Simulation summary

Task: estimate the r2SCAN result for a Zn atom (neighbours O at 1.94, 2.00 and 2.00 Å; H at 1.93 Å; nearest metal In at 3.09 Å; 1.93 Å from the defect) at an O vacancy holding one H (charge +1; as H on metal; the missing O was bonded to 2 In and 2 Zn; nearest metals Zn at 2.0 Å, In at 2.1 Å, In at 2.4 Å, Zn at 2.6 Å and Zn at 3.1 Å) in amorphous In-Ga-Zn oxide (In:Ga:Zn = 3:1:1) (remark: such values missed their lab check; a learned potential made the glass).
Answer: electric quadrupole interaction constant C_Q(⁶⁷Zn) 31.2 MHz and η (EFG) 0.79

Q: What does PBE0-D3(BJ) give for gaseous [SrCl2]2?
A: The dipole moment of the molecule, μ is 12.46 D, the E_HOMO is -7.27 eV, the computed H-L gap is 5.12 eV, the zero-point correction is 11.3 kJ/mol, the absolute entropy at 298 K (standard state) is 438 J/(mol K) and the harmonic ν̃ of the most intense IR band is 247 1/cm.

Q: What does PBEsol give for randomly distributed H_N substitutional defects in Mo2N (space group I4_1/amd) (3.1 per 100 lattice sites, or 9% of the N sites) (remark: the perfect host distorts too; even the perfect host changes shape in PBEsol, so it may not keep this structure)?
A: The Fermi-level DOS per atom is 0.56 states/(eV atom).

Task: estimate the scalar-relativistic ωB97M-V result for the beryllium–chlorine neutral-atom pair in isolation (lowest electronic state found, relative to the separate atoms) (remark: not checked against measurements).
Answer: interaction potential at an internuclear distance of 0.07 Å 8844.5 eV, interaction potential at an internuclear distance of 0.1 Å 5261.5 eV, interaction potential at an internuclear distance of 0.125 Å 3708.4 eV, interaction potential at an internuclear distance of 0.15 Å 2752.1 eV, interaction potential at an internuclear distance of 0.2 Å 1685.1 eV and interaction potential at an internuclear distance of 0.25 Å 1118.8 eV